An O atom (bonded to 3 Ga; 3.14 Å from the defect) at an O vacancy (charge +2; the missing O was bonded to 2 Ga and 1 Zn; nearest metals Zn at 2.0 Å, Ga at 2.3 Å, Ga at 2.6 Å, In at 3.0 Å and Ga at 3.7 Å) in a-InGaZnO (In:Ga:Zn = 1:4:1) was studied in HSE06 on r²SCAN geometries (remark: such values missed their lab check; a learned potential made the glass; includes a lasting rearrangement of the glass), where its ¹⁷O C_Q equals 5.01 MHz.

Within rev-vdW-DF2, the band of the O-H stretch of weakly hydrogen-bonded OH bonded to Si (the higher in wavenumber of 2 such; 2 modes per cell) at the reacting site before the step O-SiMe3* + SiCl4 → O-SiCl3* + SiMe3Cl (earlier: SiMe3(NMe2) binds at O-H and loses NMe2 as HNMe2) on α-cristobalite SiO2(101) slab bearing 4.9 single silanols (≡Si-OH) per square nanometer of surface (1.6 nm² cell) (remark: not checked against measurements) is found to have an absolute IR intensity A per cell (E-field perpendicular to the surface) of 1.4 km/mol.

H diffusion along the coincidence interface of Ru(0001) with β-Si3N4(0001) (matched at 25:3 surface cells, rotated by 30°, Si3N4 strained by 2.6% and 2.6%) was studied in DFT-r2SCAN (remark: this method missed its lab check; an idealized interface), where its activation energy Q for diffusion parallel to [2-1-10], incl. any defect formation equals 0.93 eV, its activation energy Q for diffusion parallel to [01-10], incl. any defect formation equals 0.93 eV, its activation energy difference relative to bulk diffusion, along the easiest direction equals 0.41 eV and its activation energy in the easiest direction minus the bulk value, plus the segregation energy equals -0.31 eV.

An In atom (bonded to 5 O; 3.80 Å from the defect) at interstitial H (charge +1; as a hydroxyl; nearest metals Zn at 2.3 Å, Zn at 2.6 Å, In at 2.7 Å, Ga at 2.7 Å and Zn at 2.7 Å) in amorphous phase of InGaZnO4 (270 K/ps quench) was studied in LAK on r²SCAN geometries (remark: such values missed their lab check, which had only other elements; a learned potential made the glass), where its ¹¹⁵In NMR quadrupolar coupling parameter C_Q equals 167 MHz.